DFT results

Compound & Symmetry & Case & Functional & Remark & Result \\
\hline
zinc monoxide & P6$_3$mc, No. 186 & interstitial lithium at an IDB*-type inversion domain boundary on the (10$\bar{1}$0) plane, charge state +1 & r²SCAN & not checked against measurements & segregation energy (on the lowest site in the fault, negative if bound) -0.263 eV \\
(101) face of alpha-cristobalite SiO$_2$ carrying 4.9 hydroxyls per square nanometre as single silanols & - & Sn atom (in C4H13N2OSn; bonded to O and 2 N, and to O of the surface) of the adsorbed product of the step O-Sn(NMe2)3* + H2O → O-Sn(NMe2)2(OH)* + HNMe2 (earlier: Sn(NMe2)4 binds at O-H and loses NMe2 as HNMe2), surface coverage 0.61 nm⁻² & r²SCAN ΔSCF on r²SCAN+rVV10 geometries & its lab check passed, but had no case like this; its calibration, in a metal, may not carry over; the product may have lower forms & core-level Sn 3d5/2 binding energy (from the vacuum level of the adsorbate-free surface, calibrated to one measured line) 492.81 eV \\
InGaZnO$_4$ in the amorphous phase & - & Zn atom (bonded to 4 O at 1.96 to 2.07 Å), defect-free, melt-quenched sample 7 & r²SCAN & such values missed their lab check; a learned potential made the glass & quadrupole coupling C_Q of ⁶⁷Zn 23.5 MHz; field-gradient asymmetry η 0.30 \\
Ta(HF)NF$_2$(ads) on nitrogen-terminated ε-TaN(10$\bar{1}$1) & - & - & optB88-vdW//rev-vdW-DF2 & the same calculation in rev-vdW-DF2 missed its lab check; some starts fell apart, so it may be short-lived & formation energy (against Ta(s), HF(g), NH3(g) and H2(g)) -6.07 eV \\